Simulation summary

1. C20H22Cl2CuN2O2 (P-1, #2): r2SCAN+rVV10 electron DOS mass mde 8.1 m0, conduction-band effective DOS at 300 K 5.8e+20 per cm³, E(next same-spin CB) − E(lowest CB) 0.52 eV, ΔE from CBM to opposite-spin CBM 0.55 eV, valence-band hole effective mass 6.0 m0, hole density-of-states effective mass 3.4 m0